## (001)-oriented tetragonal germanium dioxide surface, slab thickness = 5.8 Å
GGA-PBE results
IP: 8.1 eV

## ordered W<sub>0.25</sub>Mo<sub>0.75</sub>S<sub>0.25</sub>Se<sub>1.75</sub> (Cm), two-dimensional (2D) nanosheet, 1-layer slab
GGA-PBE results
remark: doubtful
IP: 5.4 eV

## Cs1 F6 Pb2 Tl1 (R3), neutral Pb monovacancy (site 2 of 2), supercell of 30 atoms
HSE06@PBE results
computed largest eigenvalue gap in the neighborhood of the Fermi level: 2.500 eV
computed energy gap between occupied and unoccupied states: 2.155 eV

## Al1 In1 O6 Sc1 Y1 (R3)
MACE-MPA-0 (machine-learned potential) results
Θ<sub>D</sub> (elastic): 546.2 K

## Na6Mn2C2AsPO14 (Pm)
GGA-PBEsol results
E<sub>f</sub>: -1.8 eV atom⁻¹

## (100)-oriented ordered AlP<sub>0.5</sub>As<sub>0.5</sub> surface (P-4m2), slab thickness = 6.0 Å
GGA-PBE results
average distance from each atom to its closest neighbor: 2.405 Å
slab thickness between the outermost nuclei: 4.510 Å
separation of the closest pair of atoms: 2.356 Å

## 6H-SiC (P63mc), N substituting for C (site 2 of 3), 1 in 24
WC results
remark: doubtful: it includes the strain energy of another functional's geometry
substitution energy E<sub>sub</sub>: -0.8 eV

## CaCl<sub>2</sub> (calcium chloride), film with its surfaces parallel to the (111) planes, thickness of about 8 Å, with substitution of the outermost Cl by I
HSE06@PBE results
computed electronic band gap: 5.6 eV

## Bi1 Mn1 Sb1 Te4 (R3m), two-dimensional (2D) nanosheet, 1-layer slab
DFT-LDA results
E<sub>f</sub>: -0.1 eV atom⁻¹

## Al5 As6 In1 (P3m1), neutral In on the Al site (site 4 of 5), supercell of 48 atoms
HSE06@PBE results
computed largest eigenvalue gap in the neighborhood of the Fermi level: 1.638 eV
computed energy gap between occupied and unoccupied states: 1.638 eV

## ordered Hf<sub>0.25</sub>Zr<sub>0.75</sub>N (Pm-3m), Ta substitutional on Hf, 1 in every 4 substituted
GGA-PBE results
remark: doubtful: it includes the strain energy of another functional's geometry
substitution energy E<sub>sub</sub>: 1.6 eV

## NaTiWO4 (P3m1)
DFT-LDA results
net magnetic moment μ: 0.1 μ_B/atom